Calculated properties

[r²SCAN+rVV10] RbNd2CuS4 (Cmcm): smallest splitting between the lowest and next conduction bands near the conduction band minimum = 0.00 eV, electron effective mass in the lightest direction = 0.31 m0, maximum directional electron effective mass = 2.12 m0, magnitude of the exchange splitting of the conduction band edge = 0.00 eV, splitting between the lowest and next conduction bands at the conduction band minimum = 0.19 eV, closest approach in energy of the top valence band to the next lower band around the VBM = 0.00 eV
[r²SCAN+rVV10] SrInAlSe4 (P4/nbm): smallest splitting between the lowest and next conduction bands near the conduction band minimum = 2.08 eV, electron effective mass in the lightest direction = 0.17 m0, maximum directional electron effective mass = 0.42 m0, magnitude of the exchange splitting of the conduction band edge = 0.00 eV, splitting between the lowest and next conduction bands at the conduction band minimum = 2.27 eV, closest approach in energy of the top valence band to the next lower band around the VBM = 0.00 eV